With r²SCAN, we obtain for a 2D form of MgCl₂ a VBM depth below vacuum of 8.64 eV.

With BLYP, we obtain for a 2D form of CdBr₂ a VBM depth below vacuum of 7.21 eV.

With r2SCAN+D3(BJ), we obtain for a 2D form of SnGeBi₄Se₈ (under an in-plane biaxial strain of +1%) (remark: doubtful) a VBM depth below vacuum of 5.83 eV.

With DFT-LDA, we obtain for a 2D form of B₂NSb (under an in-plane biaxial strain of +0.75%) a VBM depth below vacuum of 4.75 eV.

Calculations on a sheet of ScSbSe3 with r²SCAN (remark: doubtful) yield a VBM depth below vacuum of 6.55 eV.

With r²SCAN, we obtain for a sheet of ZrSSe (remark: doubtful) a VBM depth below vacuum of 6.81 eV.

With r²SCAN, we obtain for a 2D form of SnGeSb₄Se₈ (remark: doubtful) a VBM depth below vacuum of 5.58 eV.

With r²SCAN, we obtain for a 2D form of Ti₂ZrHfSe₈ (+1% in-plane uniaxial strain perpendicular to the shortest lattice vector) a VBM depth below vacuum of 5.67 eV.

Calculations on a 2D form of MoWS₃Se (-1% in-plane uniaxial strain perpendicular to the shortest lattice vector) with GGA-PBEsol (remark: doubtful) yield a VBM depth below vacuum of 5.87 eV.

Calculations on a 2D form of USbAsO₆ (under an in-plane biaxial strain of +2%) with GGA-PBEsol (remark: doubtful) yield a VBM depth below vacuum of 6.34 eV.

With HSE12s, we obtain for a 2D form of GeSc₂Se₄ (remark: doubtful) a VBM depth below vacuum of 5.31 eV.

With r²SCAN, we obtain for a 2D form of ordered SnSe₀.₇₅Te₀.₂₅ (under an in-plane biaxial strain of +1.5%) a VBM depth below vacuum of 4.76 eV.

Calculations on a 2D form of GaInSSe with r²SCAN (remark: doubtful) yield a VBM depth below vacuum of 5.72 eV.

Calculations on a 2D form of ZnCl₂ (under an in-plane biaxial strain of -0.75%) with DFT-LDA yield a VBM depth below vacuum of 7.77 eV.

Calculations on a 2D form of Zr₃TeSeS₄ with HSE06@PBE yield a VBM depth below vacuum of 6.29 eV.

Calculations on a sheet of CdI2 with HSE yield a VBM depth below vacuum of 7.04 eV.

Calculations on a 2D form of GdI₃ with PBEsol+U yield a VBM depth below vacuum of 5.82 eV.

With GGA-PBEsol, we obtain for a sheet of InGa2TeSe2 (+3% uniaxial strain in its plane, at right angles to a shortest lattice vector) (remark: doubtful) a VBM depth below vacuum of 5.14 eV.

Calculations on a 2D form of ordered As₂S₁.₅Te₁.₅ (under an in-plane biaxial strain of -3%) with HSE06@PBE (remark: doubtful) yield a VBM depth below vacuum of 5.88 eV.

With HSE06@PBE, we obtain for a 2D form of BiOCl a VBM depth below vacuum of 8.15 eV.

Calculations on a 2D form of ordered Hf₀.₈Zr₀.₂Se₂ (under an in-plane biaxial strain of +1.5%) with r²SCAN yield a VBM depth below vacuum of 6.09 eV.

Calculations on a 2D form of ZnSnSe₂ (under an in-plane biaxial strain of +2.4%) with GGA-PBEsol (remark: doubtful) yield a VBM depth below vacuum of 5.42 eV.

Calculations on a 2D form of ordered SnS₁.₅Se₀.₅ with r²SCAN yield a VBM depth below vacuum of 6.61 eV.

Calculations on a 2D form of BiOI (under an in-plane biaxial strain of +2.25%) with r²SCAN yield a VBM depth below vacuum of 6.76 eV.

Calculations on a sheet of PbFI (+2% uniaxial strain in its plane, at right angles to a shortest lattice vector) with r²SCAN yield a VBM depth below vacuum of 6.84 eV.

With GGA-PBEsol, we obtain for a sheet of ScAlCl6 a VBM depth below vacuum of 8.01 eV.

Calculations on a 2D form of NbSe₂Cl₂ (uniaxial strain of +2% in the sheet plane, transverse to the shortest primitive vector, no Poisson relaxation) with HLE17 yield a VBM depth below vacuum of 6.87 eV.

With r²SCAN, we obtain for a 2D form of Sn₃S₄Se₂ a VBM depth below vacuum of 6.44 eV.

With DFT-LDA, we obtain for a 2D form of Sn₂HfS₆ (under an in-plane biaxial strain of +4.8%) a VBM depth below vacuum of 6.90 eV.

Calculations on a 2D form of As₂Se₃ (under an in-plane biaxial strain of +2.4%) with rev-vdW-DF2 yield a VBM depth below vacuum of 5.41 eV.

With vdW-DF2, we obtain for a 2D form of BiSbSeTe₂ (remark: doubtful) a VBM depth below vacuum of 6.23 eV.

With HSE06@PBE, we obtain for a sheet of Sb4SSeTe4 (+2% uniaxial strain along a shortest lattice vector, other dimensions held) (remark: doubtful) a VBM depth below vacuum of 5.20 eV.